Computed values

DFT (LDA) run on johachidolite (CaAlB3O7), neutral Al vacancy (V_Al), 48 atoms per supercell finished: net magnetic moment of the simulation cell (spin only) = 3 μ_B, largest atomic spin magnetic moment = 0.749 μ_B
DFT-PBEsol run on Hf2N2O (space group #139) (remark: doubtful: it relaxed to a cell whose proportions differ from the given one's by over 8%) finished: volume per atom = 17 Å^3/atom
DFT (r2SCAN) run on (110) MgZnSe2 surface (space group #122), 6.2-Å-thick slab finished: CBM depth below vacuum = 3.2 eV
DFT (r2SCAN) run on Ru7IrSi8 (space group #69), neutral Ru vacancy (V_Ru) (site 2 of 3), 32 atoms per supercell (remark: doubtful) finished: density of electronic states g(E) within roughly 0.4 eV on either side of the Fermi level = 0.169 states/eV per atom
vdW-DF-cx run on Al3BN2P2 (space group #156) finished: density of electronic states g(E) within roughly 0.4 eV on either side of the Fermi level = 0.068 states/eV per atom
DFT-PBEsol run on (100) Ti5PtZn2 surface (space group #139), 3.8-Å-thick slab finished: mean NN distance = 2.608 Å, slab thickness between the outermost nuclei = 2.630 Å, min. internuclear distance = 2.503 Å
hybrid DFT (HSE06) run on Y6P2SbAs3 (space group #8) finished: theoretical band gap E_g = 0.0 eV
rMS-RPBEl run on Ti12AlCd3P2 (space group #174) finished: volume per atom = 17 Å^3/atom
SG4 run on YB (space group R-3m), neutral Y interstitial, 28-atom cell, B-rich (remark: doubtful: it includes the strain energy of another functional's geometry) finished: ΔE_f = 5.0 eV
mBEEF run on TiFeAs (space group #189) (remark: doubtful: the cell isn't fully relaxed) finished: volume per atom = 13 Å^3/atom
SevenNet-0 (machine-learned potential) run on Zr2IClBr4 (space group #38) (remark: doubtful: it includes the strain energy of another functional's geometry) finished: ΔH_mix relative to ZrIBr2 (Cmcm) and ZrClBr2 (Cmcm) = 3.035 meV per atom
DFT-PBEsol run on (100) orthorhombic Cu3Ge surface, 6.2-Å-thick slab finished: surface energy γ = 1.2 J m⁻²
TM run on (010) Au3Sn2 surface (space group #43), 10.4-Å-thick slab finished: work function Φ = 4.4 eV
optB88-vdW run on Mo3Ir (space group Pm-3n) finished: density of electronic states g(E) within roughly 0.4 eV on either side of the Fermi level = 1.118 states/eV per atom
SevenNet-l3i5 (machine-learned potential) run on (110) Ti2V2Ir surface (space group #139), 4.3-Å-thick slab finished: surface energy γ = 1.8 J m⁻²
PBE0 run on InCuFe2Se4 (space group #121), Hg atom occupying an In lattice site (Hg_In), on 1 of 4 sublattice sites (remark: doubtful) finished: net magnetic moment of the simulation cell (spin only) = 0.000 μ_B, largest atomic spin magnetic moment = 3.504 μ_B